{"formula": "Sr2BiI", "sg": "R-3m", "xc": "RS-DDH", "theoretical smallest direct gap [eV]": 1.825}
{"formula": "ZnHfO3", "sg": "Pnma", "xc": "r²SCAN", "volume [Å³ per atom]": 11.2}
{"formula": "Ba3Ni2Ge4O14", "sg": "C2", "xc": "PBE+U", "lattice constant a [Å]": 15.30, "lattice constant b [Å]": 8.284, "lattice constant c [Å]": 5.407, "β of the conventional cell [°]": 94.30}
{"formula": "V2MoAl", "sg": "P4_2/mmc", "case": "-1% uniaxial strain along [110]", "xc": "r²SCAN", "density of states within about 0.2 eV of the Fermi level [states/eV per atom]": 1.331}